a-Ga-Zn-O (cation ratio Ga:Zn = 1:1), Zn atom (bonded to 4 O; 3.20 Å from the defect) at interstitial H (charge +1; as a hydroxyl; nearest metals Ga at 2.4 Å, Zn at 2.6 Å, Zn at 2.6 Å, Ga at 2.6 Å and Zn at 2.7 Å) / LAK on r2SCAN geometries (remark: such values missed their lab check; a learned potential made the glass) / ⁶⁷Zn quadrupole coupling constant (C_Q): 22.4 MHz
amorphous Ga-Zn oxide (Ga:Zn = 1:5), Zn atom (neighbours O at 1.89, 2.00, 2.01 and 2.14 Å; nearest metal Ga at 2.97 Å; 2.6 Å from the defect) at interstitial H (charge +1; as a hydroxyl; nearest metals Zn at 2.6 Å, Zn at 2.6 Å, Zn at 2.7 Å, Zn at 3.1 Å and Ga at 3.4 Å) / HSE06 on r2SCAN geometries (remark: such values missed their lab check; a learned potential made the glass; includes a lasting rearrangement of the glass; the sign means little, as η is near 1) / ⁶⁷Zn quadrupole coupling constant (C_Q): 22.5 MHz / electric-field-gradient (EFG) asymmetry η: 0.95
amorphous InGaZnO4 (a-InGaZnO4), Zn atom (bonded to 4 O and 1 H; to 4 O without the defect; 2.01 Å from the defect) at an O vacancy holding one H (charge -1; as H on metal; the missing O was bonded to 1 Ga and 3 Zn; nearest metals Zn at 1.6 Å, Zn at 1.8 Å, Ga at 1.9 Å, Zn at 2.0 Å and In at 3.4 Å) / r2SCAN meta-GGA (remark: such values missed their lab check; a learned potential made the glass; metals trap two of the electrons, and in HSE06 such forms are almost never as stable as charge +1; the sign means little, as η is near 1) / ⁶⁷Zn quadrupole coupling constant (C_Q): 20.9 MHz / electric-field-gradient (EFG) asymmetry η: 0.99
amorphous In-Zn oxide (In:Zn = 1:2), Zn atom (bonded to 4 O at 1.90 to 2.05 Å), defect-free, quenched sample 3 / HSE06 on r2SCAN geometries (remark: such values missed their lab check; a learned potential made the glass) / ⁶⁷Zn quadrupole coupling constant (C_Q): 21.3 MHz
a-In-Zn-O (cation ratio In:Zn = 1:5), Zn atom (bonded to 4 O; 3.91 Å from the defect) at an O vacancy holding two H (charge +2; as one H on metal and a hydroxyl; the missing O was bonded to 4 Zn; nearest metals Zn at 1.7 Å, Zn at 2.0 Å, Zn at 2.2 Å, Zn at 2.6 Å and In at 3.1 Å) / LAK on r2SCAN geometries (remark: such values missed their lab check; a learned potential made the glass; includes a lasting rearrangement of the glass) / ⁶⁷Zn quadrupole coupling constant (C_Q): -13.6 MHz
a-Ga-Zn-O (cation ratio Ga:Zn = 1:2), Zn atom (bonded to 4 O at 1.96 to 2.04 Å), sample 5, generated by quenching, no defect introduced / HSE06 on r2SCAN geometries (remark: such values missed their lab check; a learned potential made the glass) / ⁶⁷Zn quadrupole coupling constant (C_Q): 23.8 MHz
a-In-Zn-O (cation ratio In:Zn = 1:1), Zn atom (bonded to 5 O; to 4 O without the defect; 3.86 Å from the defect) at an O vacancy (charge +2; the missing O was bonded to 4 In; nearest metals In at 2.3 Å, In at 2.5 Å, In at 2.7 Å, In at 2.8 Å and Zn at 3.1 Å) / r2SCAN meta-GGA (remark: such values missed their lab check; a learned potential made the glass; includes a lasting rearrangement of the glass) / ⁶⁷Zn quadrupole coupling constant (C_Q): -20.9 MHz / electric-field-gradient (EFG) asymmetry η: 0.41
amorphous In-Ga-Zn oxide (In:Ga:Zn = 2:1:3), Zn atom (bonded to 4 O; to 5 O without the defect; 2.47 Å from the defect) at an O vacancy holding two H (charge 0; as two H on metals; the missing O was bonded to 3 In and 1 Zn; nearest metals In at 2.0 Å, In at 2.1 Å, Zn at 2.5 Å, In at 2.6 Å and Zn at 3.2 Å) / HSE06 on r2SCAN geometries (remark: such values missed their lab check; a learned potential made the glass) / ⁶⁷Zn quadrupole coupling constant (C_Q): 21.5 MHz
amorphous multicomponent oxide with In, Ga and Zn cations in a mole ratio of 1:3:6, Zn atom (bonded to 4 O; 3.72 Å from the defect) at interstitial H (charge -1; as H on metal; nearest metals Ga at 1.6 Å, Ga at 2.0 Å, Ga at 2.9 Å, In at 3.0 Å and Zn at 3.3 Å) / HSE06 on r2SCAN geometries (remark: such values missed their lab check; a learned potential made the glass; usually not the lowest form at this charge) / ⁶⁷Zn quadrupole coupling constant (C_Q): -16.5 MHz
amorphous multicomponent oxide with In, Ga and Zn cations in a mole ratio of 5:1:6, Zn atom (bonded to 4 O at 1.90 to 2.06 Å), sample 5, generated by quenching, no defect introduced / r2SCAN meta-GGA (remark: such values missed their lab check; a learned potential made the glass) / ⁶⁷Zn quadrupole coupling constant (C_Q): 19.3 MHz / electric-field-gradient (EFG) asymmetry η: 0.62
amorphous Ga-Zn oxide (Ga:Zn = 5:1), Zn atom (bonded to 4 O; 3.50 Å from the defect) at interstitial H (charge -1; as a hydroxyl; nearest metals Ga at 2.3 Å, Ga at 2.3 Å, Zn at 3.0 Å, Ga at 3.0 Å and Ga at 3.1 Å) / HSE06 on r2SCAN geometries (remark: such values missed their lab check; a learned potential made the glass; the structure isn't a minimum in HSE06; metals trap two of the electrons) / ⁶⁷Zn quadrupole coupling constant (C_Q): 39.8 MHz
amorphous In-Ga-Zn oxide (In:Ga:Zn = 3:2:1), Zn atom (bonded to 4 O at 1.94 to 2.04 Å), defect-free, quenched sample 3 / r2SCAN meta-GGA (remark: such values missed their lab check; a learned potential made the glass) / ⁶⁷Zn quadrupole coupling constant (C_Q): 9.1 MHz / electric-field-gradient (EFG) asymmetry η: 0.81
a-In-Zn-O (cation ratio In:Zn = 1:3), Zn atom (bonded to 4 O; 2.81 Å from the defect) at an O vacancy (charge +2; the missing O was bonded to 1 In and 3 Zn; nearest metals Zn at 2.1 Å, Zn at 2.1 Å, In at 2.5 Å, Zn at 2.8 Å and In at 3.3 Å) / r2SCAN meta-GGA (remark: such values missed their lab check; a learned potential made the glass) / ⁶⁷Zn quadrupole coupling constant (C_Q): 32.8 MHz / electric-field-gradient (EFG) asymmetry η: 0.76
amorphous In-Zn oxide (In:Zn = 2:1), Zn atom (bonded to 4 O; 3.90 Å from the defect) at an O vacancy (charge +2; the missing O was bonded to 2 In and 1 Zn; nearest metals In at 2.4 Å, Zn at 2.6 Å, In at 2.8 Å, In at 3.0 Å and In at 3.1 Å) / r2SCAN meta-GGA (remark: such values missed their lab check; a learned potential made the glass; the sign means little, as η is near 1) / ⁶⁷Zn quadrupole coupling constant (C_Q): 15.3 MHz / electric-field-gradient (EFG) asymmetry η: 0.96
amorphous In-Ga-Zn oxide (In:Ga:Zn = 2:3:1), Zn atom (bonded to 4 O; to 5 O without the defect; 2.75 Å from the defect) at interstitial H (charge +1; as a hydroxyl; nearest metals Ga at 2.5 Å, Ga at 2.6 Å, Ga at 2.6 Å, Zn at 2.7 Å and In at 2.8 Å) / HSE06 on r2SCAN geometries (remark: such values missed their lab check; a learned potential made the glass) / ⁶⁷Zn quadrupole coupling constant (C_Q): 21.2 MHz
amorphous multicomponent oxide with In, Ga and Zn cations in a mole ratio of 5:1:3, Zn atom (bonded to 4 O; 3.48 Å from the defect) at interstitial H (charge -1; as a hydroxyl; nearest metals In at 2.5 Å, In at 2.5 Å, Zn at 2.5 Å, In at 2.6 Å and In at 2.7 Å) / LAK on r2SCAN geometries (remark: such values missed their lab check; a learned potential made the glass; it may ionize in a larger cell; metals trap two of the electrons, and in HSE06 such forms are almost never as stable as charge +1; includes a lasting rearrangement of the glass; the sign means little, as η is near 1) / ⁶⁷Zn quadrupole coupling constant (C_Q): -20.5 MHz
amorphous multicomponent oxide with In, Ga and Zn cations in a mole ratio of 4:1:1, Zn atom (neighbours O at 1.87, 1.94, 1.98 and 2.01 Å; nearest metal In at 3.05 Å; 2.19 Å from the defect) at an O vacancy (charge +2; the missing O was bonded to 2 In, 1 Ga and 1 Zn; nearest metals Zn at 2.2 Å, Ga at 2.3 Å, In at 2.5 Å, In at 2.5 Å and Ga at 3.2 Å) / r2SCAN meta-GGA (remark: such values missed their lab check; a learned potential made the glass; includes a lasting rearrangement of the glass) / ⁶⁷Zn quadrupole coupling constant (C_Q): -20.7 MHz / electric-field-gradient (EFG) asymmetry η: 0.80
amorphous multicomponent oxide with In, Ga and Zn cations in a mole ratio of 1:4:1, Zn atom (bonded to 4 O at 1.91 to 2.11 Å), sample 8, generated by quenching, no defect introduced / r2SCAN meta-GGA (remark: such values missed their lab check; a learned potential made the glass) / ⁶⁷Zn quadrupole coupling constant (C_Q): -23.9 MHz / electric-field-gradient (EFG) asymmetry η: 0.62
amorphous multicomponent oxide with In, Ga and Zn cations in a mole ratio of 1:1:2, Zn atom (bonded to 4 O; 2.51 Å from the defect) at interstitial H (charge +1; as a hydroxyl; nearest metals Zn at 2.5 Å, Zn at 2.5 Å, In at 2.7 Å, In at 2.7 Å and In at 2.7 Å) / LAK on r2SCAN geometries (remark: such values missed their lab check; a learned potential made the glass; includes a lasting rearrangement of the glass) / ⁶⁷Zn quadrupole coupling constant (C_Q): -31.5 MHz
amorphous Ga-Zn oxide (Ga:Zn = 2:1), Zn atom (bonded to 4 O; 3.30 Å from the defect) at an O vacancy (charge +2; the missing O was bonded to 3 Ga; nearest metals Ga at 2.5 Å, Ga at 3.3 Å, Zn at 3.3 Å, Zn at 3.4 Å and Ga at 3.5 Å) / HSE06 on r2SCAN geometries (remark: such values missed their lab check; a learned potential made the glass; includes a lasting rearrangement of the glass) / ⁶⁷Zn quadrupole coupling constant (C_Q): -17.5 MHz
a-In-Zn-O (cation ratio In:Zn = 5:1), Zn atom (bonded to 4 O at 1.93 to 1.98 Å), sample 7, generated by quenching, no defect introduced / r2SCAN meta-GGA (remark: such values missed their lab check; a learned potential made the glass) / ⁶⁷Zn quadrupole coupling constant (C_Q): 11.8 MHz / electric-field-gradient (EFG) asymmetry η: 0.50
amorphous In-Ga-Zn oxide (In:Ga:Zn = 1:2:1), Zn atom (bonded to 4 O; 3.50 Å from the defect) at interstitial H (charge -1; as a hydroxyl; nearest metals Ga at 2.5 Å, In at 2.7 Å, In at 3.0 Å, Ga at 3.1 Å and Zn at 3.1 Å) / HSE06 on r2SCAN geometries (remark: such values missed their lab check; a learned potential made the glass; it may ionize in a larger cell; metals trap two of the electrons, and in HSE06 such forms are almost never as stable as charge +1) / ⁶⁷Zn quadrupole coupling constant (C_Q): 30.9 MHz